First-principles data

Compound; System; Functional; Remark; Arrhenius parameter Ea of molecular desorption at 400 °C [eV]; log10 of the prefactor of molecular desorption in s⁻¹ at 400 °C; log10 of the first-order rate constant for molecular desorption in s⁻¹ at 250 °C; log10 of the first-order rate constant for molecular desorption in s⁻¹ at 400 °C; log10 of the first-order rate constant for molecular desorption in s⁻¹ at 550 °C
clean (110) surface of molybdenum; "MoOCl4 adsorbed on a full inhibitor layer of 3-hexyne (bound by hexyne → C6H9* + ½ H2; 3.3 per nm²), simulation cell cross-section 1.54 nm²"; transition-state theory on r2SCAN+rVV10; "not checked against measurements; the adsorbed precursor is ionized, so this holds only at about one per cell; with estimated vibrations"; 1.80; 16.6; -0.8; 3.1; 5.5